Compound  Case  Theory  Remark  ΔG(TS4) vs. separated reactants (H transfer, 25 °C) [kJ/mol]  Product-complex free energy at 25 °C, referenced to the free reactants [kJ/mol]
Si-Si bond cleavage in SiH2(SiH3)-SiH3 (a cluster model of silicon) by F⁻ in aqueous solution  1 further explicit water, etchant at 1 mol/L, associative path  PBE0-D3(BJ)/SMD//B3LYP-D4  this method missed its lab check; with so few waters the separated reactants lie too high, so the etchant seems too reactive  62.2  -34.0